formula	case	functional	calculated E_gap [eV]
SrAg2GaS4	(100) film, about 10 Å thick (on the ordered crystal's own axes), with Te for the outermost S	HSE06 hybrid DFT	0.00